Computed values

* Zn4S2SeTe (I-4, #82), Sb_Se defect, site fraction 1/5: GAM (remark: doubtful: it includes the strain energy of another functional's geometry) substitution energy E_sub 2.35 eV